We ran r2SCAN+rVV10 on a Br atom (bonded to Hf, and to Cu of the surface; one of 2 alike) of intact adsorbed HfBr4 on Cu(111) (clean surface) (adsorbed at an areal density of 1.14/nm²) and found that its bond length Br-Hf is 2.60 Å, its bond length Br-Cu (to the surface) is 2.61 Å and its height above the adsorbate-free surface's top heavy atom is 2.7 Å.